Simulation summary

At the optB88-vdW//rev-vdW-DF2 level, the reaction Ir(cyclo[CCH2CH2CHCHCH2CH2CH])(MeCp)* → Ir(MeCp)* + cyclo[CCH2CH2CHCHCH2CH2CH]* on Ir(111) precovered with 5.0 O per nm² (1.61 nm² surface supercell) (remark: the same calculation in rev-vdW-DF2 missed its lab check on clean surfaces' barriers; only an estimate, as no saddle converged; the clean surface's cell may differ in width; the clean surface's value is doubtful) shows a coverage-induced shift of the transition-state energy from its clean-surface value, both relative to the gas phase of 0.92 eV. At the rev-vdW-DF2 level, the reaction RuCp2* → Ru(Cp)* + (Cp)* on Ru(0001) precovered with 5.0 O per nm² (1.59 nm² cell) (remark: this method missed its lab check on clean surfaces' barriers; DFT didn't follow the whole path; the clean surface's value is doubtful) shows a coverage-induced shift of the transition-state energy from its clean-surface value, both relative to the gas phase of 0.26 eV. According to RPBE//rev-vdW-DF2, the reaction Al(CH3)3* → Al(CH3)2* + CH3* on Al/Ni-terminated NiAl(110) precovered with 7.5 Cl per nm² (0.94 nm² cell) (remark: it binds differently on the clean surface) has a coverage-induced shift of the transition-state energy from its clean-surface value, both relative to the gas phase of 1.38 eV. According to optB88-vdW//rev-vdW-DF2, the decomposition of surface-bound MoO₂ to surface-bound MoO and O on Mo(110) already carrying 10.7 O adatoms per nm² (1.12 nm² surface supercell) (remark: the same calculation in rev-vdW-DF2 missed its lab check on clean surfaces' barriers; the layer has a lower arrangement that the search missed; the barrier may be too high, as the path starts above the reactants' lowest state; the saddle has no imaginary mode on a rigid slab; the layer rearranges into a higher form than its reference, and a lower one may exist; the barrier may be too low, as DFT didn't follow the whole path; the clean surface's value is doubtful) has a coverage-induced shift of the transition-state energy from its clean-surface value, both relative to the gas phase of 2.89 eV. According to optB88-vdW//rev-vdW-DF2, the reaction H2* → 2 H* on Al/Sc-terminated Al3Sc(111) precovered with 13.8 Al per nm² (1.16 nm² surface supercell) (remark: the same calculation in rev-vdW-DF2 missed its lab check on clean surfaces' barriers; only an estimate, as no saddle converged; it binds differently on the clean surface) has a coverage-induced shift of the transition-state energy from its clean-surface value, both relative to the gas phase of 0.44 eV. According to r2SCAN+rVV10//rev-vdW-DF2, the reaction RhCp(CO)2* → RhCp(CO)* + CO* on Rh(111) precovered with 1.3 (Cp) per nm² (1.57 nm² surface supercell) (remark: the same calculation in rev-vdW-DF2 missed its lab check on clean surfaces' barriers; the slab's lower magnetic state isn't used; the clean surface's value is doubtful) has a coverage-induced shift of the transition-state energy from its clean-surface value, both relative to the gas phase of 0.00 eV. At the rev-vdW-DF2 level, bond cleavage in Co(CH₂CHCH₂)(CO)₃* yielding Co(CH₂CHCH)(CO)₃* and H* on the Co/Si-terminated (100) facet of CoSi decorated with Si adatoms at 14.1 nm⁻² (1.56 nm² surface supercell) (remark: this method missed its lab check on clean surfaces' barriers; the surface itself rearranges; the clean surface was searched harder than the layer; the clean surface's cell may differ in width; it binds differently on the clean surface) shows a coverage-induced shift of the transition-state energy from its clean-surface value, both relative to the gas phase of 1.60 eV. According to optB88-vdW//rev-vdW-DF2, the reaction Ni(acac)2* + H* → Ni(acac)* + Hacac* on Ni/Si-terminated NiSi(111) precovered with 2.6 H per nm² (1.54 nm² cell, Hacac: acetylacetone (enol), acac: acetylacetonate) (remark: the same calculation in rev-vdW-DF2 missed its lab check on clean surfaces' barriers; only an estimate, as no saddle converged; it binds differently on the clean surface; the clean surface's cell may differ in width; the clean surface's value is doubtful) has a coverage-induced shift of the transition-state energy from its clean-surface value, both relative to the gas phase of 1.17 eV. At the r2SCAN+rVV10//rev-vdW-DF2 level, Cl loss from MoOCl₄* to give MoOCl₃* and Cl* on the Si-terminated (112) facet of tetragonal-phase MoSi₂ already carrying 12.1 O adatoms per nm² (1.24 nm² surface supercell) (remark: the same calculation in rev-vdW-DF2 missed its lab check on clean surfaces' barriers; the layer has a lower arrangement that the search missed; the surface itself rearranges; may include a further rebuilding of the surface; it binds differently on the clean surface; the top lies below the separated reactants or products) shows a coverage-induced shift of the transition-state energy from its clean-surface value, both relative to the gas phase of 0.90 eV. According to r2SCAN+rVV10//rev-vdW-DF2, the reaction AlH3(N(CH3)3)* → AlH2(N(CH3)3)* + H* on Al-terminated θ-CuAl2(001) precovered with 2.2 acac per nm² (1.83 nm² cell, acac: acetylacetonate) (remark: the same calculation in rev-vdW-DF2 missed its lab check on clean surfaces' barriers; the layer has a lower arrangement that the search missed; the barrier may be too high, as the path starts above the reactants' lowest state; the layer rearranges into a higher form than its reference, and a lower one may exist; the clean surface's cell may differ in width) has a coverage-induced shift of the transition-state energy from its clean-surface value, both relative to the gas phase of 0.97 eV.